compound  symmetry  functional  result
NiSbSe  Pmn2<sub>1</sub>, orthorhombic  r²SCAN  average Ni Bader charge 0.09 e; average Sb Bader charge 0.47 e; average Se Bader charge -0.55 e
Mg2CuAg  Fm-3m  r²SCAN  average Mg Bader charge 1.55 e; average Cu Bader charge -1.37 e; average Ag Bader charge -1.74 e
Ba<sub>6</sub>Au<sub>3</sub>Ge  P2<sub>1</sub>/m, monoclinic  r²SCAN  average Ba Bader charge 1.10 e; average Au Bader charge -1.54 e; average Ge Bader charge -2.00 e
P<sub>2</sub>TeSe<sub>6</sub>  R3, rhombohedral  r2SCAN+rVV10  average P Bader charge 0.43 e; average Te Bader charge 0.90 e; average Se Bader charge -0.29 e
Ca<sub>2</sub>Pt<sub>4</sub>Ga<sub>3</sub>  Cmce, orthorhombic  r²SCAN  average Ca Bader charge 1.41 e; average Pt Bader charge -1.11 e; average Ga Bader charge 0.54 e
Sc<sub>6</sub>NiRh<sub>2</sub>  Fmmm, orthorhombic  r²SCAN  average Sc Bader charge 1.13 e; average Ni Bader charge -1.80 e; average Rh Bader charge -2.34 e
RuZn2Ga  P21/m  r²SCAN  average Ru Bader charge -0.70 e; average Zn Bader charge 0.21 e; average Ga Bader charge 0.29 e
Li<sub>2</sub>Pb<sub>3</sub>Br<sub>8</sub>  C2/m, monoclinic  r2SCAN+rVV10  average Li Bader charge 0.90 e; average Pb Bader charge 1.20 e; average Br Bader charge -0.68 e
KYbS2  R-3m  r²SCAN  average K Bader charge 0.81 e; average Yb Bader charge 1.88 e; average S Bader charge -1.34 e
Y<sub>2</sub>RhZn<sub>2</sub>  C2/c, monoclinic  r²SCAN  average Y Bader charge 1.54 e; average Rh Bader charge -1.81 e; average Zn Bader charge -0.64 e
RbAgYCl<sub>6</sub>  C2, monoclinic  r2SCAN+rVV10  average Rb Bader charge 0.89 e; average Ag Bader charge 0.86 e; average Y Bader charge 2.18 e; average Cl Bader charge -0.66 e
Ca2Zn4GeSi3  P-4m2  r²SCAN  average Ca Bader charge 1.41 e; average Zn Bader charge -0.01 e; average Ge Bader charge -0.49 e; average Si Bader charge -0.77 e
Y<sub>3</sub>GaS  P2<sub>1</sub>/m, monoclinic  r2SCAN+rVV10  average Y Bader charge 1.38 e; average Ga Bader charge -2.34 e; average S Bader charge -1.79 e
CsFeI4  Ccce  r2SCAN+U+rVV10  average Cs Bader charge 0.84 e; average Fe Bader charge 1.14 e; average I Bader charge -0.50 e
C16H8N6  P21/c  r2SCAN+rVV10  average C Bader charge 0.26 e; average H Bader charge 0.10 e; average N Bader charge -0.83 e
CaRh<sub>2</sub>Zn<sub>4</sub>  P4<sub>2</sub>/mnm, tetragonal  r²SCAN  average Ca Bader charge 1.40 e; average Rh Bader charge -1.00 e; average Zn Bader charge 0.15 e